[r2SCAN meta-GGA] ullmannite NiSbS(0 0 1) slab, 6.0 Å thick film: work function = 4.66 eV
[WC] Ga2TeSe, Sb substituting for Te in a sheet, under +0.5% of biaxial strain in its plane, 11.1% Sb (remark: doubtful): work function = 5.59 eV
[DFT (PBEsol)] tetragonal Mg-Sc-Ga compound MgSc₂Ga₂(1 0 0) slab in P4/mbm, No. 127, 3.6 Å thick film: work function = 3.49 eV
[WC] hcp Ag in P63/mmc, (0001) surface, 12.0 Å film: work function = 4.59 eV [measured: Ag (Fm-3m): work function = 4.3 eV (approximate)]
[DFT (PBEsol)] Ti2Te2P, B substituting for P in a sheet, 14.3% B: work function = 4.97 eV
[DFT (PBE)] NaCr2S4 in P2/m, (110) surface, 9.0 Å film: work function = 5.03 eV
[DFT (PBEsol)] NbP in I41md, (110) surface, 5.9 Å film: work function = 3.87 eV
[PBEsol+U] VO2, (100) film, about 9 Å thick: work function = 5.90 eV
[DFT (PBEsol)] tetragonal Ca-Hg compound Ca₃Hg₂(1 0 0) slab in P4/mbm, No. 127, 8.4 Å thick film: work function = 3.06 eV
[r2SCAN meta-GGA] orthorhombic tantalum niobium phosphide TaNbP₂(1 0 0) slab in Imm2, No. 44, 5.0 Å thick film: work function = 4.62 eV
[DFT-LDA] orthorhombic WSiGe(0 1 0) slab in Cmmm, No. 65, 4.0 Å thick film: work function = 4.67 eV
[DFT (PBEsol)] RuAs4 in P21/c, (010) surface, 7.6 Å film: work function = 4.77 eV